Relaxed structures from a DFT study of Ni on Si's site at the threading edge (a-type) dislocation in SiC (P63mc)

They can include metastable forms and reference structures, such as a clean host or a free molecule. Learned potentials proposed many of the starting structures, and made any amorphous part.

The defect in the dipole's cell (C240NiSi239), relaxed in r2SCAN:
480
Lattice="13.9724 -16.1839 0.0157 16.7774 16.1839 -0.0009 0 0 10.0766" pbc="T T T"
Si 7.483 -5.98 0.006
Si 3.01 -3.272 0.007
Si 8.904 -3.334 0.009
Si 11.853 -3.201 0.007
Si 9.95 -0.525 0.006
Si 26.505 -0.408 0.015
Si 19.147 -0.259 0.045
Si 23.357 -0.298 0.029
Si 4.049 2.112 0.01
Si 7.651 2.1 0.022
Si 22.559 2.519 0.015
Si 24.178 5.043 0.009
Si 21.184 5.188 0.016
Si 22.725 7.677 0.006
Si 16.814 13.044 0.001
Si 13.749 13.077 -0.002
Si 4.809 -0.773 0.077
Si 7.115 -0.803 0.111
C 16.835 2.411 1.845
C 19.734 2.552 1.832
C 14.841 -13.965 1.901
C 10.419 -11.258 1.893
C 13.491 -11.276 1.9
C 16.627 -11.307 1.908
C 8.989 -8.607 1.887
C 12.033 -8.61 1.894
C 15.115 -8.586 1.901
C 18.235 -8.555 1.907
C 21.333 -8.528 1.909
C 7.481 -6.017 1.878
C 10.5 -5.97 1.888
C 13.529 -5.906 1.896
C 16.618 -5.839 1.899
C 19.763 -5.705 1.912
C 22.891 -5.726 1.907
C 5.959 -3.475 1.851
C 8.908 -3.37 1.885
C 3.025 -3.266 1.889
C 11.852 -3.228 1.896
C 14.885 -3.165 1.896
C 24.62 -3.073 1.907
C 18.016 -3.048 1.902
C 21.371 -2.856 1.902
C 7.302 -0.764 1.936
C 4.68 -0.681 1.927
C 1.839 -0.493 1.876
C 10.036 -0.547 1.885
C 12.97 -0.458 1.888
C 15.974 -0.392 1.889
C 26.543 -0.416 1.902
C 29.596 -0.446 1.899
C 23.481 -0.317 1.906
C 18.895 -0.126 1.859
C 4.105 2.101 1.897
C 7.506 2.06 1.904
C 10.778 2.214 1.892
C 28.507 2.247 1.896
C 13.882 2.298 1.88
C 25.48 2.3 1.891
C 22.547 2.441 1.885
C 5.82 4.822 1.893
C 8.978 4.892 1.9
C 12.102 4.978 1.889
C 15.155 5.041 1.876
C 24.173 5.004 1.886
C 18.158 5.1 1.868
C 21.176 5.121 1.882
C 22.718 7.637 1.881
C 10.466 7.684 1.892
C 13.563 7.702 1.885
C 16.614 7.714 1.881
C 19.652 7.685 1.88
C 21.201 10.211 1.876
C 18.18 10.327 1.883
C 12.057 10.391 1.887
C 15.14 10.376 1.885
C 16.821 13.03 1.888
C 13.768 13.061 1.889
Si 13.206 -14.861 2.529
Si 11.913 -12.165 2.527
Si 15.015 -12.182 2.525
Si 10.494 -9.499 2.527
Si 13.563 -9.495 2.527
Si 16.671 -9.487 2.526
Si 19.79 -9.499 2.525
Si 8.996 -6.87 2.525
Si 5.945 -6.829 2.524
Si 12.028 -6.842 2.525
Si 15.095 -6.783 2.525
Si 18.217 -6.698 2.527
Si 21.325 -6.659 2.53
Si 4.451 -4.254 2.516
Si 7.455 -4.3 2.516
Si 10.422 -4.218 2.522
Si 13.412 -4.119 2.523
Si 16.51 -4.029 2.524
Si 26.139 -4.005 2.534
Si 22.956 -3.883 2.54
Si 19.724 -3.812 2.54
Si 5.981 -1.774 2.511
Si 8.732 -1.625 2.521
Si 3.194 -1.504 2.534
Si 11.573 -1.441 2.519
Si 14.559 -1.376 2.514
Si 17.654 -1.262 2.516
Si 24.924 -1.303 2.54
Si 28.01 -1.348 2.533
Si 5.709 0.98 2.472
Si 9.288 1.175 2.504
Si 2.369 1.256 2.506
Si 12.444 1.318 2.51
Si 15.478 1.389 2.503
Si 23.917 1.441 2.529
Si 26.915 1.352 2.53
Si 18.371 1.549 2.454
Si 21.063 1.479 2.506
Si 4.209 3.919 2.501
Si 7.421 3.9 2.5
Si 10.594 4.021 2.508
Si 13.682 4.091 2.509
Si 25.638 4.064 2.525
Si 16.695 4.166 2.501
Si 22.63 4.181 2.527
Si 19.68 4.252 2.507
Si 8.928 6.732 2.515
Si 24.221 6.744 2.524
Si 12.033 6.784 2.514
Si 15.1 6.812 2.514
Si 18.131 6.832 2.517
Si 21.177 6.832 2.527
Si 19.666 9.409 2.522
Si 10.475 9.511 2.517
Si 13.587 9.487 2.516
Si 16.642 9.469 2.519
Si 15.26 12.146 2.519
Si 18.271 12.077 2.522
Si 17.067 14.804 2.517
Si 21.807 -1.048 2.621
C 5.961 -1.863 4.328
C 18.338 1.555 4.338
C 13.247 -14.866 4.428
C 11.933 -12.173 4.423
C 15.033 -12.186 4.425
C 10.501 -9.509 4.418
C 13.572 -9.501 4.423
C 16.677 -9.49 4.429
C 19.793 -9.513 4.434
C 8.999 -6.882 4.408
C 12.028 -6.853 4.417
C 5.942 -6.839 4.404
C 15.093 -6.787 4.426
C 18.218 -6.705 4.434
C 21.328 -6.675 4.437
C 4.445 -4.282 4.389
C 7.456 -4.332 4.393
C 10.419 -4.244 4.406
C 13.394 -4.132 4.419
C 16.498 -4.028 4.429
C 26.162 -4.01 4.435
C 19.734 -3.814 4.445
C 8.76 -1.702 4.401
C 3.237 -1.526 4.409
C 11.537 -1.467 4.414
C 14.525 -1.392 4.411
C 28.057 -1.357 4.427
C 17.64 -1.271 4.407
C 24.966 -1.302 4.43
C 21.87 -1.173 4.432
C 5.654 1.059 4.416
C 9.269 1.175 4.421
C 2.404 1.261 4.417
C 12.407 1.307 4.415
C 26.943 1.344 4.424
C 15.464 1.381 4.407
C 23.906 1.418 4.418
C 21.007 1.524 4.38
C 4.213 3.928 4.412
C 7.412 3.872 4.414
C 10.581 4.008 4.413
C 13.666 4.076 4.41
C 25.651 4.051 4.42
C 16.676 4.166 4.399
C 22.643 4.182 4.406
C 19.661 4.285 4.374
C 8.923 6.715 4.418
C 24.226 6.739 4.411
C 12.03 6.771 4.415
C 15.095 6.805 4.408
C 18.125 6.83 4.402
C 21.175 6.825 4.405
C 19.664 9.398 4.4
C 10.482 9.493 4.421
C 13.595 9.48 4.414
C 16.648 9.463 4.406
C 15.285 12.138 4.411
C 18.288 12.067 4.401
C 17.117 14.79 4.413
C 22.971 -3.921 4.45
Si 14.87 -13.971 5.048
Si 10.431 -11.269 5.048
Si 13.505 -11.284 5.046
Si 16.633 -11.312 5.041
Si 8.992 -8.615 5.046
Si 12.037 -8.619 5.045
Si 15.117 -8.592 5.044
Si 18.236 -8.566 5.045
Si 21.333 -8.541 5.047
Si 7.478 -6.036 5.044
Si 10.496 -5.987 5.045
Si 13.52 -5.915 5.044
Si 16.613 -5.842 5.046
Si 19.764 -5.721 5.045
Si 5.955 -3.522 5.047
Si 8.899 -3.426 5.049
Si 3.05 -3.282 5.035
Si 11.825 -3.244 5.042
Si 14.858 -3.172 5.042
Si 18.011 -3.049 5.048
Si 4.795 -0.699 5.002
Si 12.913 -0.471 5.045
Si 15.923 -0.384 5.039
Si 23.477 -0.341 5.039
Si 7.499 2.018 5.038
Si 4.105 2.115 5.023
Si 10.76 2.209 5.036
Si 28.533 2.238 5.05
Si 13.863 2.289 5.037
Si 5.819 4.81 5.03
Si 8.97 4.869 5.026
Si 12.093 4.965 5.031
Si 15.144 5.034 5.034
Si 24.184 5 5.047
Si 18.148 5.091 5.042
Si 21.17 5.095 5.045
Si 22.716 7.626 5.045
Si 10.469 7.668 5.032
Si 13.563 7.695 5.034
Si 16.613 7.709 5.036
Si 19.649 7.677 5.04
Si 21.198 10.197 5.041
Si 18.189 10.321 5.036
Si 12.068 10.385 5.036
Si 15.153 10.37 5.037
Si 16.853 13.022 5.037
Si 13.801 13.057 5.036
Si 22.905 -5.75 5.051
Si 24.645 -3.073 5.052
Si 21.417 -2.891 5.064
Si 7.275 -1.027 5.1
Si 9.968 -0.564 5.063
Si 1.915 -0.503 5.058
Si 29.654 -0.454 5.055
Si 26.591 -0.426 5.051
Si 18.866 -0.049 5.055
Si 25.484 2.287 5.054
Si 16.854 2.432 5.05
Ni 19.774 2.549 5.093
Si 22.521 2.454 5.067
C 14.861 -13.967 6.942
C 10.431 -11.253 6.934
C 13.499 -11.272 6.936
C 16.626 -11.305 6.937
C 9 -8.586 6.926
C 12.036 -8.6 6.932
C 15.114 -8.585 6.938
C 18.235 -8.57 6.944
C 21.334 -8.541 6.946
C 7.484 -6.002 6.918
C 10.493 -5.951 6.926
C 13.521 -5.898 6.934
C 16.615 -5.843 6.942
C 19.755 -5.732 6.946
C 5.955 -3.499 6.908
C 8.872 -3.353 6.915
C 3.043 -3.279 6.905
C 11.817 -3.221 6.926
C 14.864 -3.162 6.932
C 18.007 -3.064 6.942
C 24.603 -3.063 6.95
C 5.135 -0.783 6.876
C 6.775 -0.808 6.889
C 2.038 -0.508 6.94
C 9.81 -0.55 6.94
C 12.876 -0.466 6.93
C 29.68 -0.451 6.943
C 15.919 -0.407 6.92
C 26.602 -0.421 6.94
C 18.948 -0.301 6.886
C 23.556 -0.34 6.921
C 4.106 2.117 6.926
C 7.587 2.091 6.936
C 10.8 2.229 6.931
C 28.534 2.245 6.938
C 13.883 2.294 6.925
C 25.506 2.295 6.937
C 16.874 2.372 6.922
C 22.614 2.534 6.912
C 5.83 4.802 6.932
C 8.995 4.904 6.922
C 12.11 4.987 6.924
C 15.165 5.037 6.92
C 24.197 5.044 6.926
C 18.158 5.121 6.916
C 21.179 5.168 6.91
C 10.47 7.687 6.928
C 13.567 7.707 6.925
C 16.614 7.728 6.918
C 19.647 7.709 6.914
C 22.722 7.666 6.919
C 21.197 10.222 6.914
C 18.184 10.338 6.916
C 12.056 10.399 6.93
C 15.148 10.386 6.924
C 16.85 13.033 6.92
C 13.782 13.066 6.925
C 22.882 -5.728 6.952
C 21.315 -2.865 6.964
C 19.748 2.569 7.008
Si 4.581 -2.492 7.547
Si 13.35 -13.05 7.569
Si 16.519 -13.108 7.57
Si 11.984 -10.372 7.567
Si 15.079 -10.388 7.565
Si 18.227 -10.426 7.567
Si 8.955 -10.322 7.569
Si 7.486 -7.716 7.566
Si 10.517 -7.708 7.566
Si 13.564 -7.69 7.565
Si 16.66 -7.666 7.565
Si 19.777 -7.602 7.566
Si 22.877 -7.579 7.57
Si 5.957 -5.183 7.565
Si 8.962 -5.099 7.568
Si 11.966 -5.006 7.563
Si 15.024 -4.962 7.563
Si 18.136 -4.879 7.563
Si 24.491 -4.861 7.569
Si 21.313 -4.761 7.572
Si 7.344 -2.547 7.57
Si 10.248 -2.332 7.564
Si 13.259 -2.257 7.56
Si 16.335 -2.194 7.558
Si 26.257 -2.193 7.57
Si 19.517 -2.062 7.551
Si 23.078 -2.08 7.574
Si 3.758 0.342 7.567
Si 8.092 0.338 7.586
Si 0.561 0.445 7.561
Si 11.238 0.452 7.567
Si 14.301 0.514 7.561
Si 25.157 0.529 7.571
Si 28.208 0.476 7.572
Si 17.306 0.605 7.555
Si 22.329 0.832 7.559
Si 20.119 0.886 7.573
Si 5.839 2.931 7.569
Si 9.127 3.095 7.556
Si 12.282 3.195 7.555
Si 27.063 3.167 7.569
Si 15.322 3.262 7.555
Si 24.117 3.313 7.57
Si 18.252 3.396 7.565
Si 21.196 3.482 7.58
Si 7.388 5.78 7.553
Si 10.521 5.866 7.552
Si 13.614 5.921 7.554
Si 16.642 5.978 7.556
Si 19.659 5.993 7.562
Si 22.711 5.954 7.567
Si 21.188 8.51 7.561
Si 12.021 8.601 7.554
Si 15.099 8.616 7.556
Si 18.143 8.594 7.557
Si 19.729 11.16 7.557
Si 13.636 11.288 7.555
Si 16.705 11.264 7.556
Si 18.425 13.903 7.556
Si 15.382 13.96 7.555
C 7.489 -7.7 9.445
C 5.962 -5.152 9.436
C 4.524 -2.477 9.43
C 7.401 -2.505 9.435
C 3.569 0.37 9.435
C 8.289 0.377 9.442
C 11.346 0.475 9.448
C 17.442 0.615 9.431
C 22.042 0.843 9.448
C 15.359 3.279 9.433
C 24.086 3.315 9.444
C 18.289 3.397 9.43
C 21.207 3.525 9.439
C 13.627 5.933 9.447
C 16.653 5.983 9.439
C 19.663 6.01 9.439
C 22.716 5.971 9.442
C 21.194 8.522 9.442
C 15.097 8.622 9.448
C 18.14 8.601 9.445
C 19.716 11.166 9.446
C 16.689 11.274 9.449
C 18.376 13.914 9.447
C 15.335 13.968 9.45
C 14.436 -15.725 9.46
C 16.49 -13.099 9.473
C 13.314 -13.04 9.464
C 11.97 -10.364 9.46
C 15.068 -10.381 9.467
C 18.227 -10.426 9.474
C 8.944 -10.317 9.451
C 10.518 -7.7 9.454
C 13.565 -7.68 9.462
C 16.663 -7.66 9.467
C 19.775 -7.591 9.474
C 22.876 -7.573 9.475
C 8.979 -5.081 9.45
C 11.982 -4.99 9.458
C 15.04 -4.949 9.461
C 18.147 -4.868 9.467
C 24.478 -4.854 9.47
C 21.312 -4.759 9.48
C 10.298 -2.307 9.453
C 13.309 -2.239 9.457
C 16.384 -2.18 9.46
C 26.211 -2.186 9.47
C 19.569 -2.053 9.474
C 23.03 -2.083 9.477
C 14.392 0.532 9.45
C 25.035 0.546 9.465
C 28.128 0.486 9.464
C 20.416 0.874 9.454
C 5.843 2.89 9.466
C 9.159 3.112 9.464
C 12.321 3.211 9.453
C 27.028 3.179 9.456
C 7.389 5.783 9.46
C 10.531 5.878 9.457
C 12.019 8.609 9.453
C 13.618 11.295 9.451
Si 14.812 -13.961 10.087
Si 13.479 -11.266 10.086
Si 16.61 -11.3 10.087
Si 10.411 -11.244 10.085
Si 8.992 -8.579 10.085
Si 12.031 -8.593 10.084
Si 15.11 -8.578 10.084
Si 18.233 -8.564 10.085
Si 21.333 -8.531 10.087
Si 10.501 -5.943 10.083
Si 13.531 -5.886 10.082
Si 16.623 -5.832 10.08
Si 19.754 -5.728 10.088
Si 22.881 -5.723 10.085
Si 5.955 -3.436 10.065
Si 14.898 -3.145 10.08
Si 18.037 -3.044 10.079
Si 24.577 -3.05 10.088
Si 21.317 -2.886 10.08
Si 1.907 -0.496 10.069
Si 12.964 -0.447 10.079
Si 16.023 -0.384 10.078
Si 29.598 -0.442 10.089
Si 10.852 2.243 10.077
Si 13.935 2.31 10.07
Si 25.457 2.307 10.086
Si 28.485 2.252 10.086
Si 16.923 2.386 10.052
Si 19.812 2.561 10.053
Si 5.83 4.802 10.07
Si 9.01 4.918 10.076
Si 12.13 5 10.072
Si 15.184 5.049 10.068
Si 18.181 5.122 10.074
Si 10.475 7.697 10.072
Si 13.571 7.717 10.072
Si 16.619 7.73 10.075
Si 19.652 7.721 10.08
Si 21.202 10.242 10.08
Si 18.174 10.342 10.078
Si 12.047 10.409 10.071
Si 15.137 10.393 10.074

The defect in the dipole's cell (C240NiSi239, net moment 2 μB), relaxed in r2SCAN:
480
Lattice="13.9724 -16.1839 0.0157 16.7774 16.1839 -0.0009 0 0 10.0766" pbc="T T T"
Si 19.757 -5.742 0.012
Si 3.014 -3.265 0.006
Si 8.908 -3.336 0.008
Si 11.857 -3.203 0.008
Si 24.574 -3.055 0.013
Si 9.951 -0.53 0.008
Si 12.964 -0.45 0.005
Si 16.024 -0.385 0.008
Si 26.495 -0.406 0.014
Si 29.594 -0.438 0.014
Si 23.332 -0.294 0.02
Si 4.047 2.113 0.01
Si 7.646 2.096 0.023
Si 10.846 2.236 0.004
Si 9.006 4.91 0.003
Si 12.046 10.402 0.002
Si 15.136 10.402 0.003
Si 13.746 13.081 0.001
Si 16.816 13.053 0.004
Si 4.814 -0.769 0.076
Si 7.121 -0.806 0.112
Si 19.165 -0.248 0.07
C 5.963 -3.47 1.85
C 19.706 2.607 1.84
C 14.839 -13.963 1.901
C 10.422 -11.254 1.89
C 13.492 -11.275 1.898
C 16.625 -11.308 1.908
C 8.997 -8.597 1.882
C 12.037 -8.608 1.892
C 15.117 -8.587 1.901
C 18.234 -8.563 1.907
C 21.331 -8.543 1.911
C 7.486 -6.012 1.876
C 10.507 -5.968 1.886
C 13.534 -5.907 1.895
C 16.623 -5.842 1.899
C 22.902 -5.763 1.909
C 19.764 -5.726 1.913
C 8.915 -3.374 1.883
C 3.029 -3.258 1.888
C 11.858 -3.229 1.896
C 14.892 -3.167 1.897
C 18.029 -3.051 1.903
C 24.615 -3.082 1.91
C 21.388 -2.948 1.895
C 7.314 -0.769 1.934
C 4.686 -0.674 1.927
C 10.04 -0.553 1.887
C 1.84 -0.488 1.877
C 12.974 -0.461 1.89
C 15.983 -0.393 1.895
C 26.526 -0.414 1.903
C 29.59 -0.441 1.9
C 23.421 -0.314 1.903
C 18.966 -0.122 1.89
C 4.098 2.104 1.897
C 7.495 2.054 1.904
C 10.769 2.206 1.894
C 13.876 2.295 1.883
C 25.48 2.301 1.884
C 28.507 2.251 1.894
C 16.846 2.404 1.862
C 22.584 2.485 1.855
C 5.816 4.816 1.895
C 8.973 4.882 1.902
C 12.096 4.966 1.892
C 15.151 5.037 1.878
C 24.19 5.026 1.876
C 18.141 5.122 1.866
C 21.175 5.139 1.878
C 22.722 7.649 1.876
C 10.466 7.667 1.894
C 13.552 7.694 1.894
C 16.605 7.726 1.877
C 19.649 7.699 1.873
C 21.203 10.219 1.873
C 18.181 10.338 1.879
C 12.057 10.384 1.894
C 15.138 10.391 1.894
C 16.822 13.039 1.889
C 13.764 13.066 1.891
Si 13.205 -14.858 2.529
Si 11.916 -12.162 2.526
Si 15.015 -12.181 2.525
Si 10.498 -9.495 2.525
Si 13.565 -9.494 2.526
Si 16.67 -9.49 2.527
Si 19.788 -9.508 2.527
Si 9.002 -6.862 2.523
Si 5.948 -6.819 2.521
Si 12.033 -6.841 2.524
Si 15.098 -6.785 2.525
Si 18.218 -6.711 2.528
Si 21.329 -6.682 2.534
Si 7.458 -4.297 2.515
Si 4.454 -4.246 2.515
Si 10.428 -4.219 2.521
Si 13.417 -4.121 2.523
Si 16.517 -4.031 2.524
Si 26.141 -4.01 2.538
Si 19.728 -3.847 2.541
Si 5.987 -1.767 2.511
Si 8.738 -1.633 2.52
Si 3.197 -1.497 2.534
Si 11.576 -1.444 2.52
Si 14.564 -1.377 2.513
Si 24.904 -1.306 2.545
Si 28.001 -1.345 2.535
Si 17.683 -1.249 2.5
Si 5.695 0.991 2.474
Si 9.276 1.164 2.505
Si 2.366 1.261 2.507
Si 12.436 1.314 2.512
Si 15.471 1.389 2.506
Si 23.918 1.445 2.534
Si 26.917 1.356 2.529
Si 18.391 1.537 2.479
Si 4.205 3.919 2.503
Si 7.415 3.893 2.502
Si 10.587 4.011 2.511
Si 13.677 4.087 2.512
Si 25.643 4.069 2.523
Si 16.691 4.165 2.505
Si 22.653 4.23 2.528
Si 19.661 4.309 2.522
Si 8.927 6.719 2.518
Si 12.029 6.77 2.518
Si 15.094 6.811 2.508
Si 24.231 6.762 2.521
Si 18.122 6.853 2.508
Si 21.178 6.852 2.52
Si 19.666 9.421 2.518
Si 10.484 9.486 2.522
Si 13.59 9.482 2.52
Si 16.641 9.482 2.51
Si 18.273 12.087 2.521
Si 15.261 12.156 2.521
Si 17.065 14.811 2.518
Si 22.972 -3.942 2.551
Si 21.095 1.823 2.646
Si 21.886 -1.26 2.659
C 5.964 -1.857 4.328
C 13.256 -14.863 4.428
C 11.939 -12.17 4.422
C 15.033 -12.185 4.425
C 10.506 -9.504 4.416
C 13.574 -9.501 4.422
C 16.676 -9.493 4.429
C 19.791 -9.523 4.436
C 9.005 -6.873 4.406
C 12.032 -6.853 4.416
C 5.946 -6.829 4.4
C 15.095 -6.792 4.425
C 18.22 -6.716 4.435
C 21.331 -6.695 4.44
C 4.448 -4.274 4.387
C 7.459 -4.328 4.391
C 10.424 -4.245 4.405
C 13.396 -4.136 4.419
C 16.499 -4.041 4.43
C 26.168 -4.021 4.439
C 19.737 -3.834 4.445
C 8.763 -1.709 4.4
C 3.241 -1.518 4.409
C 11.532 -1.472 4.414
C 14.508 -1.405 4.411
C 28.063 -1.359 4.429
C 17.607 -1.303 4.396
C 21.971 -1.286 4.406
C 24.981 -1.31 4.43
C 5.647 1.064 4.417
C 9.253 1.167 4.423
C 2.405 1.265 4.417
C 12.381 1.303 4.418
C 26.97 1.345 4.422
C 15.408 1.378 4.411
C 23.969 1.421 4.413
C 18.309 1.576 4.391
C 21.12 1.683 4.385
C 4.209 3.927 4.412
C 7.407 3.865 4.416
C 10.573 3.998 4.416
C 13.657 4.071 4.412
C 25.66 4.058 4.417
C 16.671 4.161 4.403
C 22.669 4.22 4.404
C 19.648 4.29 4.399
C 8.921 6.703 4.421
C 12.026 6.753 4.414
C 15.094 6.798 4.399
C 18.121 6.845 4.389
C 21.174 6.843 4.398
C 24.236 6.76 4.406
C 19.666 9.41 4.396
C 10.495 9.467 4.427
C 13.603 9.471 4.42
C 16.655 9.475 4.392
C 15.29 12.146 4.411
C 18.292 12.077 4.4
C 17.121 14.797 4.413
C 22.988 -3.981 4.459
Si 14.872 -13.969 5.048
Si 10.437 -11.264 5.045
Si 13.507 -11.282 5.045
Si 16.632 -11.313 5.041
Si 9 -8.604 5.043
Si 12.041 -8.617 5.044
Si 15.118 -8.595 5.044
Si 18.236 -8.574 5.046
Si 21.332 -8.555 5.05
Si 7.482 -6.031 5.041
Si 10.501 -5.984 5.043
Si 13.523 -5.918 5.044
Si 16.615 -5.852 5.046
Si 19.768 -5.738 5.046
Si 5.959 -3.517 5.045
Si 8.903 -3.429 5.048
Si 3.054 -3.273 5.035
Si 11.828 -3.247 5.042
Si 14.859 -3.181 5.043
Si 18.011 -3.07 5.048
Si 4.799 -0.693 5.003
Si 12.899 -0.473 5.047
Si 15.872 -0.379 5.045
Si 26.599 -0.427 5.048
Si 23.49 -0.346 5.027
Si 7.487 2.012 5.04
Si 4.101 2.117 5.024
Si 10.742 2.201 5.039
Si 28.545 2.24 5.049
Si 13.832 2.284 5.041
Si 25.513 2.284 5.048
Si 16.792 2.412 5.047
Si 22.592 2.462 5.03
Si 19.725 2.556 5.035
Si 5.816 4.804 5.032
Si 8.964 4.859 5.029
Si 12.086 4.954 5.036
Si 15.137 5.031 5.034
Si 24.198 5.024 5.043
Si 18.136 5.117 5.036
Si 21.172 5.119 5.03
Si 10.474 7.649 5.037
Si 22.718 7.638 5.039
Si 13.568 7.681 5.036
Si 16.603 7.723 5.008
Si 19.645 7.69 5.033
Si 21.201 10.205 5.038
Si 18.192 10.331 5.033
Si 12.077 10.371 5.042
Si 15.164 10.366 5.032
Si 16.858 13.03 5.039
Si 13.804 13.053 5.037
Si 22.919 -5.786 5.057
Si 24.648 -3.087 5.052
Si 21.444 -2.939 5.064
Si 7.282 -1.031 5.1
Si 9.965 -0.569 5.063
Si 1.918 -0.497 5.058
Si 29.657 -0.451 5.056
Si 18.677 -0.055 5.104
C 14.862 -13.964 6.943
C 13.501 -11.271 6.935
C 16.625 -11.306 6.937
C 10.435 -11.249 6.931
C 9.004 -8.58 6.923
C 12.039 -8.599 6.931
C 15.116 -8.586 6.937
C 18.235 -8.576 6.945
C 21.333 -8.553 6.949
C 7.488 -5.999 6.915
C 10.498 -5.95 6.925
C 13.525 -5.899 6.934
C 16.619 -5.847 6.942
C 19.757 -5.744 6.947
C 5.959 -3.496 6.906
C 8.876 -3.355 6.914
C 3.05 -3.269 6.905
C 11.82 -3.223 6.926
C 14.867 -3.165 6.933
C 18.012 -3.068 6.943
C 5.14 -0.779 6.876
C 6.778 -0.808 6.888
C 9.808 -0.556 6.94
C 2.043 -0.499 6.94
C 12.87 -0.47 6.932
C 15.909 -0.408 6.925
C 26.603 -0.426 6.94
C 29.68 -0.447 6.943
C 18.944 -0.301 6.889
C 23.551 -0.34 6.914
C 4.105 2.118 6.927
C 7.58 2.087 6.937
C 10.787 2.218 6.935
C 28.537 2.247 6.938
C 13.869 2.289 6.931
C 25.514 2.297 6.934
C 16.857 2.373 6.926
C 22.624 2.55 6.894
C 19.731 2.593 6.898
C 5.827 4.796 6.933
C 8.989 4.895 6.925
C 12.096 4.962 6.928
C 15.151 5.028 6.921
C 18.142 5.137 6.913
C 24.203 5.056 6.921
C 21.173 5.181 6.899
C 13.517 7.637 6.905
C 10.467 7.672 6.933
C 16.635 7.731 6.867
C 19.638 7.72 6.909
C 22.72 7.672 6.914
C 21.202 10.229 6.911
C 12.064 10.386 6.937
C 15.196 10.447 6.906
C 18.195 10.357 6.912
C 13.791 13.059 6.927
C 16.865 13.054 6.922
C 22.888 -5.748 6.958
C 24.604 -3.071 6.951
C 21.321 -2.885 6.966
Si 4.588 -2.486 7.546
Si 22.327 0.846 7.534
Si 20.114 0.911 7.544
Si 21.19 3.486 7.547
Si 16.518 -13.108 7.57
Si 13.352 -13.048 7.569
Si 11.986 -10.37 7.565
Si 15.079 -10.389 7.566
Si 18.226 -10.431 7.568
Si 8.96 -10.315 7.565
Si 7.488 -7.713 7.562
Si 10.521 -7.705 7.564
Si 13.567 -7.691 7.564
Si 16.663 -7.67 7.566
Si 19.778 -7.613 7.568
Si 5.962 -5.18 7.563
Si 8.966 -5.099 7.567
Si 11.971 -5.007 7.563
Si 15.028 -4.966 7.563
Si 18.141 -4.887 7.565
Si 24.495 -4.873 7.572
Si 21.319 -4.781 7.573
Si 7.349 -2.548 7.569
Si 10.251 -2.335 7.564
Si 13.261 -2.26 7.561
Si 16.337 -2.199 7.562
Si 26.256 -2.201 7.573
Si 19.527 -2.073 7.555
Si 23.078 -2.084 7.57
Si 3.761 0.346 7.567
Si 8.092 0.336 7.587
Si 0.562 0.449 7.561
Si 11.231 0.446 7.569
Si 14.288 0.514 7.568
Si 25.153 0.529 7.568
Si 28.207 0.478 7.572
Si 17.279 0.615 7.576
Si 5.835 2.927 7.57
Si 9.12 3.088 7.559
Si 12.268 3.181 7.562
Si 27.067 3.17 7.568
Si 15.309 3.259 7.563
Si 24.123 3.323 7.559
Si 18.241 3.402 7.558
Si 7.386 5.771 7.555
Si 10.517 5.853 7.557
Si 13.601 5.901 7.563
Si 16.607 5.989 7.559
Si 19.649 6.006 7.557
Si 22.71 5.959 7.56
Si 21.186 8.518 7.558
Si 8.905 8.59 7.56
Si 12.029 8.587 7.567
Ni 15.075 8.624 7.551
Si 18.129 8.623 7.556
Si 19.739 11.171 7.555
Si 13.641 11.266 7.574
Si 16.727 11.287 7.564
Si 18.435 13.916 7.557
Si 15.388 13.964 7.558
C 8.949 -10.309 9.447
C 7.491 -7.697 9.441
C 5.965 -5.149 9.434
C 8.983 -5.081 9.448
C 4.529 -2.473 9.429
C 7.406 -2.506 9.434
C 3.571 0.372 9.436
C 8.291 0.375 9.442
C 11.346 0.47 9.45
C 17.442 0.616 9.442
C 20.402 0.899 9.428
C 22.034 0.857 9.427
C 15.355 3.277 9.443
C 24.09 3.326 9.433
C 18.285 3.401 9.421
C 21.195 3.534 9.414
C 16.641 5.991 9.437
C 19.656 6.019 9.434
C 22.715 5.977 9.437
C 21.192 8.528 9.438
C 18.132 8.612 9.439
C 19.719 11.173 9.444
C 18.379 13.921 9.448
C 14.435 -15.723 9.461
C 16.488 -13.099 9.473
C 13.314 -13.038 9.463
C 11.972 -10.361 9.458
C 15.068 -10.381 9.467
C 18.226 -10.431 9.474
C 10.522 -7.697 9.452
C 13.568 -7.68 9.461
C 16.666 -7.662 9.468
C 19.775 -7.602 9.475
C 22.874 -7.588 9.477
C 11.987 -4.99 9.457
C 15.045 -4.951 9.462
C 18.153 -4.872 9.468
C 24.477 -4.861 9.474
C 21.316 -4.78 9.478
C 10.303 -2.31 9.453
C 13.313 -2.241 9.458
C 16.389 -2.181 9.463
C 26.207 -2.186 9.471
C 19.58 -2.052 9.48
C 23.025 -2.087 9.476
C 14.39 0.53 9.455
C 25.024 0.547 9.465
C 28.122 0.489 9.464
C 5.84 2.886 9.467
C 9.154 3.106 9.466
C 12.313 3.203 9.457
C 27.029 3.183 9.454
C 7.386 5.774 9.462
C 10.527 5.868 9.461
C 13.617 5.924 9.454
C 12.01 8.603 9.46
C 15.069 8.64 9.515
C 13.614 11.3 9.46
C 16.692 11.286 9.454
C 15.334 13.972 9.452
Si 14.811 -13.96 10.088
Si 13.479 -11.264 10.085
Si 16.608 -11.301 10.088
Si 10.414 -11.24 10.083
Si 8.996 -8.573 10.081
Si 12.034 -8.591 10.082
Si 15.112 -8.579 10.084
Si 18.233 -8.571 10.085
Si 21.331 -8.543 10.089
Si 7.486 -5.977 10.081
Si 10.506 -5.942 10.082
Si 13.535 -5.887 10.082
Si 16.628 -5.835 10.081
Si 22.885 -5.742 10.087
Si 5.959 -3.433 10.065
Si 14.903 -3.147 10.081
Si 18.046 -3.046 10.08
Si 21.323 -2.913 10.074
Si 1.908 -0.492 10.07
Si 13.929 2.308 10.075
Si 25.455 2.312 10.08
Si 28.484 2.255 10.085
Si 16.923 2.386 10.064
Si 22.559 2.533 10.062
Si 19.807 2.577 10.057
Si 5.827 4.796 10.072
Si 12.123 4.991 10.077
Si 15.175 5.049 10.072
Si 18.172 5.131 10.067
Si 24.182 5.053 10.076
Si 21.179 5.196 10.082
Si 10.472 7.685 10.076
Si 13.562 7.714 10.075
Si 16.604 7.745 10.065
Si 19.646 7.731 10.073
Si 22.725 7.683 10.077
Si 21.203 10.248 10.077
Si 18.173 10.352 10.076
